{"formula": "CoPdGe4", "sg": "R-3m, No. 166", "xc": "HSE06", "elastic tensor component C33 [GPa]": 160.3, "elastic tensor component C44 [GPa]": 46.30, "polycrystalline Poisson's ratio ν (Hill average)": 0.347, "longitudinal wave velocity of the polycrystalline aggregate [km s⁻¹]": 4.746, "transverse elastic wave velocity in the polycrystal [km s⁻¹]": 2.295, "θ_D from elastic constants [K]": 303.8}
{"formula": "Ti3C2N", "sg": "I4/mmm, No. 139", "xc": "r2SCAN", "elastic tensor component C33 [GPa]": 563.8, "elastic tensor component C44 [GPa]": 212.4, "polycrystalline Poisson's ratio ν (Hill average)": 0.195, "longitudinal wave velocity of the polycrystalline aggregate [km s⁻¹]": 10.48, "transverse elastic wave velocity in the polycrystal [km s⁻¹]": 6.456, "θ_D from elastic constants [K]": 986.4}
{"formula": "Sn2As2STe4", "sg": "P-3m1, No. 164", "xc": "rVV10", "elastic tensor component C33 [GPa]": 51.24, "elastic tensor component C44 [GPa]": 34.21, "polycrystalline Poisson's ratio ν (Hill average)": 0.245}
{"formula": "ordered Mg0.75Cd0.25B2", "sg": "P6/mmm, No. 191", "xc": "BEEF-vdW", "elastic tensor component C33 [GPa]": 266.9, "elastic tensor component C44 [GPa]": 49.92, "maximum zone-centre phonon frequency ω_max of the modelled cell [cm⁻¹]": 748.0, "mixing energy relative to MgB2 and CdB2 in the P6/mmm structure [meV/atom]": 16.72, "polycrystalline Poisson's ratio ν (Hill average)": 0.227, "longitudinal wave velocity of the polycrystalline aggregate [km s⁻¹]": 8.676}
{"formula": "BaBiAsO6", "sg": "P312, No. 149", "xc": "PBEsol", "elastic tensor component C33 [GPa]": 107.6, "elastic tensor component C44 [GPa]": 33.59, "polycrystalline Poisson's ratio ν (Hill average)": 0.316, "longitudinal wave velocity of the polycrystalline aggregate [km s⁻¹]": 4.795, "transverse elastic wave velocity in the polycrystal [km s⁻¹]": 2.487, "θ_D from elastic constants [K]": 333.1}
{"formula": "Ir3Ga2Al", "sg": "P4/mmm, No. 123", "xc": "HSE06", "elastic tensor component C33 [GPa]": 368.8, "elastic tensor component C44 [GPa]": 92.41, "polycrystalline Poisson's ratio ν (Hill average)": 0.329, "longitudinal wave velocity of the polycrystalline aggregate [km s⁻¹]": 5.021, "transverse elastic wave velocity in the polycrystal [km s⁻¹]": 2.532, "θ_D from elastic constants [K]": 353.9}
{"formula": "magnesium germanium nitride", "sg": "I-42d, No. 122", "xc": "LDA", "elastic tensor component C33 [GPa]": 192.0, "elastic tensor component C44 [GPa]": 140.4, "maximum zone-centre phonon frequency ω_max of the modelled cell [cm⁻¹]": 768.8, "polycrystalline Poisson's ratio ν (Hill average)": 0.289, "longitudinal wave velocity of the polycrystalline aggregate [km s⁻¹]": 7.864, "transverse elastic wave velocity in the polycrystal [km s⁻¹]": 4.284}
{"formula": "SrSnN", "sg": "P4/nmm, No. 129", "xc": "HSE06", "elastic tensor component C33 [GPa]": 219.4, "elastic tensor component C44 [GPa]": 42.60, "polycrystalline Poisson's ratio ν (Hill average)": 0.255, "longitudinal wave velocity of the polycrystalline aggregate [km s⁻¹]": 4.544, "transverse elastic wave velocity in the polycrystal [km s⁻¹]": 2.605, "θ_D from elastic constants [K]": 312.2}